Formula & Space group & Case & Theory & Surface energy [J/m2] \\
\hline
Lu3HfAs4 & Cmmm, no. 65 & (201) surface & r²SCAN & 0.76 \\